Simulation summary

Compound; Space group; System; Functional; Remark; Computed band gap [eV]
potassium manganese trichloride (KMnCl3); P4/mbm, no. 127; (100) face, film thickness 10.3 Å; PBEsol+DMFT; not the ground state; 4.50
La2Rh2In3; C2/m, no. 12; (100) face, film thickness 4.7 Å; hybrid DFT (HSE06); -; 0.00
VCr3; Cmcm; (010) surface, 8.0 Å film; hybrid DFT (HSE06); -; 0.00
PtPdNi2; -; film, in (11-20) orientation,, ~8 Å thick, outermost Pd replaced by Co; hybrid DFT (HSE06); -; 0.00
ScZrIn; P63/mmc; (10-10) surface, 8.6 Å film; hybrid DFT (HSE06); -; 0.00
MgAg4Al2; R-3m, no. 166; (0001) face, film thickness 20.8 Å; DFT (PBEsol); -; 0.00
TaWCo4; P-3m1, no. 164; (10-10) face, film thickness 4.0 Å; AM05; -; 0.00
In2Ga2P3Sb; Cm; -; DFT (PBEsol); -; 0.00